DFT results

Compound & Space group & Case & Functional & Remark & Result \\
\hline
monoclinic hafnia & - & P_i defect, q = +3, without phonon-carrier scattering, orientational average & r2SCAN + T-matrix and Boltzmann transport & this method missed its lab check on dopants that give free carriers; the defect's scattering is probably a little low; the host's anharmonic force constants fit less well than usual & lattice thermal conductivity at room temperature for a defect concentration of 1 × 10¹⁷ cm⁻³ 13.0 W/(m K); lattice component of the thermal conductivity at room temperature with 1 × 10¹⁸ defects per cm³ 13.0 W/(m K); kL (300 K, defect conc. 1e19 cm⁻³) 12.5 W/(m K); 300 K lattice thermal conductivity at a defect density of 1E20 cm-3 9.73 W/(m K); phononic thermal conductivity at room temperature with 1 × 10²¹ defects per cubic centimetre 4.90 W/(m K) \\
beta-gallium(III) oxide & No. 12 & Pd_Ga defect, q = +1 defects on Ga(oct) sites at 1E20/cm³, excl. free-carrier scattering, directional avg. & r2SCAN + T-matrix and Boltzmann transport & this method missed its lab check on dopants that give free carriers; the defect's scattering is probably a little low & κL (300 K, defect IFC perturbation only) 17.7 W/(m K) \\
wurtzite zinc(II) oxide & - & Ag_Zn defect, q = -1, defect density 1×10²⁰ cm⁻³, without phonon-carrier scattering & PBEsol (partly with r2SCAN force constants) + T-matrix and Boltzmann transport & the same calculation in r2SCAN missed its lab check on dopants that give free carriers; the defect's scattering is probably a little low; rough, as an atom is too loosely held to be harmonic & phonon thermal conductivity normal to the c-axis at room temperature 23.2 W/(m K); lattice thermal conductivity along the c axis at room temperature 28.6 W/(m K) \\
zinc-blende indium(III) phosphide & - & Ni_In defect, charge state -1, 2 unpaired electrons, free-carrier scattering neglected, defect concentration 1 × 10²⁰ cm⁻³ & PBEsol (partly with r2SCAN force constants) + T-matrix and Boltzmann transport & the same calculation in r2SCAN missed its lab check on dopants that give free carriers; the defect's scattering is probably a little low; leaves out scattering by the defect's spin or reorientation; from a small supercell, whose images affect the defect strongly; sensitive to a small gap between the defect's levels & κL (300 K, defect IFC perturbation only) 13.7 W/(m K) \\